DFT results

Compound  System  Functional  Remark  avg. phonon-defect relaxation rate 1/τ_def (f = 0.5 THz) [ns⁻¹]  avg. phonon-defect relaxation rate 1/τ_def (f = 1 THz) [ns⁻¹]  avg. phonon-defect relaxation rate 1/τ_def (f = 1.5 THz) [ns⁻¹]  avg. phonon-defect relaxation rate 1/τ_def (f = 2 THz) [ns⁻¹]  avg. phonon-defect relaxation rate 1/τ_def (f = 3 THz) [ns⁻¹]  avg. phonon-defect relaxation rate 1/τ_def (f = 4 THz) [ns⁻¹]
bixbyite In2O3  Er-for-In substitution, C2-symmetric In site, charge +2, no free-carrier scattering, 1e20 defects/cm³  HSE06 (partly with r2SCAN force constants) + T-matrix and Boltzmann transport  the same calculation in r2SCAN missed its lab check on dopants that give free carriers; the defect's scattering is probably a little low  0.058  0.92  5.0  21  100  93